Simulation summary

## an isolated pair of neutral C and Ti atoms, lowest electronic state found, head-on collision, by centre-of-mass energy
scalar-relativistic r2SCAN results
remark: not checked against measurements
distance of closest approach (at 1000 eV): 0.3261 Å
distance of closest approach (at 3000 eV): 0.1984 Å

## an isolated pair of neutral Kr and Ta atoms, lowest electronic state found, head-on collision, by centre-of-mass energy
scalar-relativistic r2SCAN results
remark: not checked against measurements
distance of closest approach (at 300 eV): 0.928 Å
distance of closest approach (at 1000 eV): 0.683 Å
distance of closest approach (at 3000 eV): 0.505 Å